| Formula | Space group | System | Method | Remark | Result |
|---|---|---|---|---|---|
| AlCuAu₂Te₄ | Aem2, no. 39 | - | r²SCAN | - | cell parameter a 8.653 angstrom; lattice parameter b 8.626 angstrom; c-axis lattice parameter 12.26 angstrom; D_calc 7.220 g/cm³; average nearest-neighbor distance ⟨dNN⟩ 2.614 angstrom; minimum first-shell coordination distance d_min of Cu 2.554 angstrom |
| CoTiGe | P-62m, no. 189 | under 10 GPa pressure | r²SCAN | - | ΔV/V0 -4.921 % |
| AuMgP | P6₃/mmc, no. 194 | - | LDA | - | DOS within ~0.2 eV of EF 0.168 states/eV per atom |
| Hf3PdCu2Zn3 | P-62m | - | r²SCAN | doubtful: it relaxed to a cell whose proportions differ from the given one's by over 8% | DOS within ~0.2 eV of EF 0.702 states/eV per atom |
| C₄H₅BrClN₃ | P-1, no. 2 | - | rVV10 | - | theoretical lowest direct bandgap 2.205 eV |
| Ni₇W₆ | R-3m, no. 166 | +1% equibiaxial strain in (0001) | GGA-PBEsol | - | mean atomic volume 12.7 Å3/atom |
| IrRhSi2 | P21/m | +1% biaxial strain in the (010) plane, other dimensions held | GGA-PBEsol | - | theoretical energy band gap 0.00 eV |
| Mg₂BaSi₂O₇ | C2/c, no. 15 | +2% strain along [100], no Poisson relaxation | HSE | - | theoretical lowest direct bandgap 6.455 eV; directional harmonic mean hole mass ⟨1/mh*⟩⁻¹ 4.947 m_e |
| silicon diselenide (SiSe₂) | Ibam, no. 72 | under 6 GPa pressure | PBEsol+D3(BJ) | - | E_onset (α = 10 μm⁻¹) 2.727 eV; spectral reflectance at 589 nm 28.42 %; refractive index at 589 nm 3.283; 589 nm extinction coefficient 0.036; refractive index at 193 nm 2.163; 193 nm extinction coefficient 2.631 |
| TaSbRh₆ | P4/mmm, no. 123 | -1.2% uniaxial deformation along [110] | GGA-PBEsol | - | theoretical energy band gap 0.00 eV |
| Na6CrS4 | P63mc | spins alternating (0001) planes | GGA-PBEsol | - | mean atomic volume 21.5 Å3/atom |
| Hg2Al3GaTe8 | C2 | - | HSE | - | theoretical energy band gap 1.88 eV |
| PdAu₃ | I4/mmm, no. 139 | - | HSE | - | C13 144.5 GPa; C33 177.3 GPa; C44 52.80 GPa; Voigt-Reuss-Hill Poisson ratio ν_VRH 0.405; isotropic aggregate VP 3.362 km/s; S-wave velocity of the polycrystalline material 1.345 km/s |
| Zn₂Ba₄PNAs₂ | Pm, no. 6 | -1.5% biaxial strain in (001), no Poisson relaxation | GGA-PBEsol | - | theoretical energy band gap 0.30 eV |
| Sr₅N₂Se₂ | C2/m, no. 12 | under 6 GPa pressure | HSE | - | theoretical energy band gap 1.73 eV |
| ZnHgCd₂S₄ | Cm, no. 8 | - | WC | - | mean atomic volume 23.2 Å3/atom |